cubic CoSi₂ (space group Fm3̄m), suspended (111)-oriented film, 3.07 nm in thickness,, 30 atomic layers, both faces Si-terminated and cut 0.77 Å above the next Co layer, with 8.2 N atoms/nm² adsorbed in an ordered layer on the top face, 300 K, current along [10-1], by projection on atomic spheres | r2SCAN (remark: the adsorbed layer is unstable against desorbing as molecules) | share of the ballistic conductance (on the adsorbed N): 2.2 % | share of the ballistic conductance (layer 1 from the top, Si): 1.2 % | share of the ballistic conductance (layer 2 from the top, Co): 6.2 % | share of the ballistic conductance (layer 3 from the top, Si): 1.0 % | share of the ballistic conductance (layer 4 from the top, Si): 0.9 % | share of the ballistic conductance (layer 5 from the top, Co): 7.1 %
cubic Ir (space group Fm3̄m), suspended (100)-oriented film, 4.04 nm in thickness,, 21 atomic layers, 300 K, current along [011], by projection on atomic spheres | r2SCAN (remark: a lower magnetic state may have been missed) | share of the ballistic conductance (layer 7 from the top): 4.9 % | share of the ballistic conductance (layer 8 from the top): 4.8 % | share of the ballistic conductance (layer 9 from the top): 4.7 % | share of the ballistic conductance (layer 10 from the top): 4.7 % | share of the ballistic conductance (layer 11 from the top): 4.9 %